Computed values

HfPtSi (Pnma) by mBJ → calculated E<sub>gap</sub> (HOMO-LUMO) 0.000 eV
HgZnSSe (P3m1), Cl substituting for Se, 1 in 9 by PBEsol → calculated E<sub>gap</sub> (HOMO-LUMO) 0.000 eV, calculated maximum gap around the Fermi energy 0.444 eV
In<sub>2</sub>NAs (Pmn2<sub>1</sub>), S incorporated on the As sublattice (S<sub>As</sub>), +2.4% biaxial strain in the (001) plane (indexed on the ordered cell), 25% S doping by PBE → calculated E<sub>gap</sub> (HOMO-LUMO) 0.000 eV
BaCd<sub>2</sub>CTe (P3m1), I incorporated on the Te sublattice (I<sub>Te</sub>), 1/6 substitution by PBE (remark: doubtful: the moment doesn't fit the electron count, so bands are partly filled on this k-mesh) → calculated E<sub>gap</sub> (HOMO-LUMO) 0.000 eV
Si5GeN8 (Pm), neutral Si interstitial, 28-atom cell by GFN1-xTB (tight binding) → calculated E<sub>gap</sub> (HOMO-LUMO) 1.752 eV
GeSi3 (Fmm2), P substituting for Si (next to 1 Ge and 3 Si), 16.7% P by BLYP → calculated E<sub>gap</sub> (HOMO-LUMO) 0.000 eV
H<sub>2</sub>FeSO<sub>5</sub> (C2/c) by r2SCAN → calculated E<sub>gap</sub> (HOMO-LUMO) 0.000 eV
WO3 (Pm-3m), neutral H interstitial, 32-atom cell by TPSS → calculated E<sub>gap</sub> (HOMO-LUMO) 0.141 eV
CdGeNAs (P3m1), neutral Ge vacancy defect (Vac<sub>Ge</sub>), 36-atom host supercell by HSE06 → calculated E<sub>gap</sub> (HOMO-LUMO) 0.000 eV, net μ<sub>spin</sub> per cell 2 Bohr magnetons, maximum local spin moment 0.698 Bohr magnetons
Cd<sub>5</sub>HgSe<sub>2</sub>Te<sub>4</sub> (P3m1), I incorporated on the Se sublattice (I<sub>Se</sub>) (site 2 of 2), 1/6 substitution by PBE → calculated E<sub>gap</sub> (HOMO-LUMO) 0.000 eV
TiSnS<sub>3</sub>Se (P3m1), Nb incorporated on the Sn sublattice (Nb<sub>Sn</sub>), 1/4 substitution by LDA → calculated E<sub>gap</sub> (HOMO-LUMO) 0.000 eV
WTe2, Bi substituting for W in a sheet, under -0.75% of biaxial strain in its plane, 14.3% Bi by PBE (remark: doubtful: the moment doesn't fit the electron count, so bands are partly filled on this k-mesh) → calculated E<sub>gap</sub> (HOMO-LUMO) 0.000 eV
Ga3AsSb2 (I-4m2), neutral Sb-on-Ga antisite (next to 4 Sb), 30-atom cell by r2SCAN → calculated E<sub>gap</sub> (HOMO-LUMO) 0.058 eV
zincochromite (ZnCr<sub>2</sub>O<sub>4</sub>), neutral Zn vacancy defect (Vac<sub>Zn</sub>), 28-atom host supercell by PBE0 (remark: not the ground state; doubtful: the step to a band edge, which was taken from another method's bands, may not hold here) → calculated E<sub>gap</sub> (HOMO-LUMO) 0.000 eV
K<sub>2</sub>TaNbO<sub>6</sub> (Fm-3m), Ru incorporated on the Ta sublattice (Ru<sub>Ta</sub>), 1/4 substitution by PBE0@PBE → calculated E<sub>gap</sub> (HOMO-LUMO) 2.684 eV, net μ<sub>spin</sub> per cell 3.004 Bohr magnetons, maximum local spin moment 1.767 Bohr magnetons
schafarzikite-type ZnSb<sub>2</sub>O<sub>4</sub>, Mn incorporated on the Zn sublattice (Mn<sub>Zn</sub>), 1/4 substitution by PBE0 → calculated E<sub>gap</sub> (HOMO-LUMO) 3.164 eV, net μ<sub>spin</sub> per cell 5 Bohr magnetons, maximum local spin moment 4.553 Bohr magnetons